Calculated properties

Crystal & Symmetry & Case & Method & Theoretical E$_g$ [eV] \\
\hline
PtNi$_2$In$_4$ & R$\bar{3}$m, No. 166 & uniaxial strain ε = +3% along [0001] & PBEsol & 0.00 \\
vacancy-ordered double perovskite Rb$_2$SeBr$_6$ & - & uniaxial strain ε = +1.2% along [111] & HSE06 & 2.68 \\